{"formula": "the gas-phase reaction SF5 → SF4 + F", "xc": "CCSD(T)//PBE0-D3(BJ)", "remark": "not checked against measurements", "enthalpy of bond dissociation at 298 K [kJ mol⁻¹]": 156.8}
{"formula": "substitutional Al on the N site in the TiN(001)/m-HfO2(010)/TiN(001) MIM stack, O-rich by 3.7 per nm²", "case": "at interface 1, 2.4 Å from the electrode's outer plane, bonded to 5 Ti, 9.4×10¹³ per cm²", "xc": "DFT-PBEsol", "remark": "one site in one model; the defect moves or rebonds away from this site; includes a wider rearrangement of the stack; not checked against measurements", "formation energy at the electrode's Fermi level (against fcc Al and N2 molecules) [eV]": 1.22}
{"formula": "Cr diffusion along the Σ9 (221)[1-10] symmetric tilt grain boundary in fcc Au", "xc": "DFT-r2SCAN", "remark": "this method missed its lab check", "segregation energy from the energetically most favorable site in bulk gold (negative if exothermic) [eV]": 0.00}
{"formula": "the gas-phase dissociative electron attachment e⁻ + C6F14 → CF3CF2CF2CF2CF2CF2 + F⁻", "case": "parent molecule: perfluorohexane", "xc": "r²SCAN-D4//ωB97X-D3(BJ)", "remark": "not checked against measurements", "thermodynamic threshold energy at 0 K [eV]": 1.85}
{"formula": "the gas-phase dissociative ionization e⁻ + Me2O → CH2OMe + H⁺ + 2 e⁻", "case": "parent molecule: dimethyl ether", "xc": "PBE0-D3(BJ)//ωB97X-D3(BJ)", "thermodynamic threshold energy at 0 K [eV]": 17.55}
{"formula": "bare W(110) surface", "case": "surface W atom (bonded to 10 W, and to Mo of the adsorbate; level with the adsorbate-free surface's top heavy atom) beside the adsorbed product of the step MoO2Cl2 → MoO2Cl* + Cl*, surface coverage 0.88 nm⁻²", "xc": "r²SCAN on r²SCAN+rVV10 geometries", "remark": "the product may have lower forms", "Bader effective charge of tungsten in the ground state [e]": 0.00, "Bader charge on W in the core-hole state, including the charge of the hole [e]": -0.63}
{"formula": "P42/nmc ZrO2 containing 12.5 cation% Y, 6.25 cation% Ce and compensating vacancies on 3.12% of O sites", "case": "0 GPa, Zr26Y4Ce2O62 quasirandom supercell, single configuration", "xc": "DFT-r2SCAN", "remark": "the tetragonal cell has distorted in this method", "shortest lattice parameter of the pseudocubic cell [Å]": 5.164, "pseudocubic lattice parameter b_pc, with a_pc ≤ b_pc ≤ c_pc [Å]": 5.171, "max(a_pc, b_pc, c_pc) [Å]": 5.219}
{"formula": "amorphous In-Ga-Zn oxide (In:Ga:Zn = 2:1:3)", "case": "O atom (bonded to 4 In; 3.76 Å from the defect) at an O vacancy holding two H (charge 0; as two H on metals; the missing O was bonded to 1 In and 2 Zn; nearest metals Zn at 2.2 Å, In at 2.2 Å, Zn at 2.4 Å, In at 2.9 Å and Zn at 3.2 Å)", "xc": "DFT-r2SCAN", "remark": "such values missed their lab check; a learned potential made the glass", "¹⁷O C_Q [MHz]": -1.77, "asymmetry η_Q of the quadrupole coupling tensor": 0.56}
{"formula": "amorphous 2:2:1 indium-gallium-zinc oxide", "case": "O atom (bonded to 3 In at 2.05 to 2.12 Å), defect-free, melt-quenched sample 8", "xc": "r²SCAN with semicore states", "remark": "such values missed their lab check; a learned potential made the glass", "¹⁷O C_Q [MHz]": -3.19}
{"formula": "4H-SiC", "sg": "P63mc, no. 186", "case": "S dopant on a C site, 4H polytype, charge +2, on the C site with 4 Si at 1.88 to 1.90 Å, atom: C with 4 Si at 1.83 to 1.91 Å, 3.1 Å from the defect", "xc": "DFT-r2SCAN", "ground-state partial charge on carbon from Bader analysis [e]": -2.72, "Δq_Bader(C) relative to the pristine bulk [e]": 0.01}
{"formula": "polar orthorhombic ZrO2 (space group Pca2_1) with 3.12% of the cations replaced by Ca and 3.12% by Mo", "case": "0 GPa, Zr30CaMoO64 quasirandom supercell, single configuration", "xc": "DFT (LDA)", "remark": "not checked against measurements", "bulk modulus (Voigt–Reuss–Hill average) [GPa]": 212, "modulus of rigidity (Hill average) [GPa]": 105}
{"formula": "rock salt TiC", "case": "H at an interstitial site, lowest-energy structure on the migration pathway", "xc": "RPBE", "remark": "not checked against measurements", "P_min, lowest principal value of the elastic dipole tensor P_ij (P > 0 for expansion) [eV]": 2.2, "P_2, elastic dipole tensor eigenvalue with P_1 ≤ P_2 ≤ P_3 (positive for expansion) [eV]": 5.2, "largest eigenvalue of the defect force-dipole tensor (positive when the defect expands the lattice) [eV]": 5.2}
{"formula": "alpha-Al2O3", "sg": "R-3c", "case": "As on O's site, charge +5, As relaxed off the site, like an interstitial beside a vacancy, no free-carrier scattering, averaged over directions", "xc": "HSE06 (partly with r²SCAN force constants) + T-matrix and Boltzmann transport", "remark": "the same calculation in r2SCAN missed its lab check on dopants that give free carriers; the defect's scattering is probably a little low; rough, as an atom is too loosely held to be harmonic", "defect density threshold for 10% suppression of κ_ph at T = 300 K [cm⁻³]": 8e+18, "defect density threshold for 50% suppression of κ_ph at T = 300 K [cm⁻³]": 1.1e+20}
{"formula": "amorphous Si3N4 with 4.3 NH2 and 4.3 NH per nm²", "case": "reaction [C2H3O2]* + HfCp(NMe2)3 → NMe2* + [C2H3O2]Hf(C5H5)(NMe2)2 (HfCp(NMe2)3 = (cyclopentadienyl)tris(dimethylamido)hafnium) at a full inhibitor layer of acetic acid (bound by AcOH + NH2* → C2H3O2* + NH3; 4.3 per nm²), less one molecule per cell,, 1.16 nm² cell", "xc": "ωB97M-V//r²SCAN+rVV10", "remark": "not checked against measurements; its edge-sharing tetrahedra may be unusually reactive; one patch of a glass that a learned potential made; the slab has a lower form", "energy of the adsorbed products relative to the separated reactants [eV]": -0.94}
{"formula": "electron-impact cracking of RuHCl gas to RuH⁺ + Cl + 2e⁻", "xc": "PBE0-D3(BJ)//ωB97X-D3(BJ)", "remark": "not checked against measurements; a ground state's spin is unsure", "thermodynamic threshold energy at 0 K [eV]": 11.76}
{"formula": "monoclinic ZrO2", "sg": "P21/c, no. 14", "case": "Fe dopant on a Zr site, charge +2, spin 3, about C1 symmetry, nucleus: O with 3 Zr at 2.15 to 2.24 Å, 2.94 Å from the atom with the most spin", "xc": "DFT-HSE06", "spin-up minus spin-down p occupation in the atom's PAW sphere [electrons]": 0.648}